Computed values

rhombohedral CaAgI3 [R-3]
functional: r²SCAN
average volume per atom: 36.6 Å³ per atom

tetragonal ordered Ga0.25Al0.75As [I-42m], temperature: 300
functional: Boltzmann equation in r²SCAN
orientationally averaged κ_lat at room temperature from r2SCAN: 47.2 W/(m·K)
lattice thermal conductivity along the least conductive direction at room temperature (BTE, r2SCAN): 46.13 W/(m·K)
max-to-min anisotropy ratio of the phonon thermal conductivity at room temperature from r²SCAN BTE calculations: 1.04
r2SCAN BTE mode-averaged phonon linewidth normalized by frequency at room temperature: 0.30 %
off-diagonal share of the lattice thermal conductivity at room temperature from r2SCAN Boltzmann transport: 0.00 %

rooseveltite (BiAsO4)
functional: DD-r²SCANH with spin-orbit coupling
calculated bandgap energy: 5.14 eV

WO3 [Fd-3m], (111) surface
functional: r²SCAN+U
remark: may be polar
surface energy per unit area: 2.11 J m-2

CaPt3S4 [Pm-3n]
functional: r²SCAN
average volume per atom: 18.3 Å³ per atom

tetragonal V2O5 [P4/n], temperature: 300
functional: r²SCAN+rVV10
lattice thermal conductivity along the c axis at room temperature (BTE, r2SCAN): 1.76 W/(m·K)
experimental value: V2O5 (Pmmn): thermal conductivity 4.4 W/(m K) (298 K)

trigonal LiGaGe2Si5As2 [P3m1]
functional: r²SCAN+rVV10
formation energy: -0.15 eV atom⁻¹

cubic Zr2H [Pn-3m]
functional: PBEsol
ρ: 6.28 g/cm3
formation energy with respect to competing phases: 40 meV/atom
density of states at the Fermi level: 0.86 per eV per atom

triclinic AgAuAs2Te2 [P-1]
functional: r²SCAN+rVV10
average volume per atom: 25.4 Å³ per atom

MnFe2Ge2 [Pmma]
functional: r²SCAN
total magnetic moment per atom: 0.00 μ_B/atom

monoclinic Ba2PbSc2S6 [C2/c]
functional: r²SCAN
average volume per atom: 25.1 Å³ per atom

orthorhombic Mg3Te2I2 [Pmn2_1]
functional: r²SCAN+rVV10
formation energy: -0.99 eV atom⁻¹

tetragonal Zn2PdO3 [P-4m2], temperature: 300
functional: r²SCAN
largest eigenvalue of κ_lat (r2SCAN, phonon BTE, T = 300 K): 32.79 W/(m·K)
isotropic average of the lattice thermal conductivity tensor at room temperature without isotopic disorder (phonon Boltzmann equation, r2SCAN meta-GGA): 30.35 W/(m·K)
four-phonon scattering fraction for heat-carrying modes at room temperature from the Boltzmann transport equation with r2SCAN: 10.7 %
phonon mean free path at which the normalized cumulative κL reaches 0.5 (BTE with r2SCAN, T = 300 K): 67.1 nm
κ_lat along the a axis at room temperature from the phonon Boltzmann equation in r2SCAN: 32.79 W/(m·K)
κph(300 K) parallel to b from the Peierls–Boltzmann equation at the r²SCAN level: 32.79 W/(m·K)

tetragonal Zn3SiAs2Se2 [P-4m2]
functional: HSE06
calculated minimum direct band gap: 1.33 eV
calculated energy gap including spin-orbit interaction: 1.22 eV

CaZr3N4 [Pm-3m]
functional: r²SCAN, for the best-conducting or the mean polarisation
lowest plasmon energy (best-conducting or mean polarization): 2.24 eV

rhombohedral MgRh2TiO6 [R3]
functional: PBEsol, Reuss's bound at 300 K
PBEsol-calculated K_Reuss at room temperature: 206.0 GPa